crystal & system & measured & method & result \\
\hline
alpha-tin & -0.8% (110) biaxial strain & unstrained Sn (I41/amd): shear modulus = 20 GPa, Young's modulus = 45 GPa (293 K); unstrained Sn (beta (white tin), I41/amd): Poisson's ratio = 0.33 & PBEsol & density of states N(E) averaged over approximately E$_F$ ± 0.2 eV 0.067 states/eV per atom; G$_{VRH}$ 22.07 GPa; VRH Young's modulus 56.73 GPa; total energy per atom referenced to zero strain 1.182 meV atom⁻¹; mean in-plane normal stress in the tension-positive convention -0.621 GPa; Poisson's ratio (Voigt–Reuss–Hill average) 0.285 \\
infinite-layer CaCuO$_2$ & pressurized to 10 GPa & - & PBE & density of states N(E) averaged over approximately E$_F$ ± 0.2 eV 0.170 states/eV per atom; mean Fermi velocity ⟨v$_F$⟩ 6.784 10⁵ m/s \\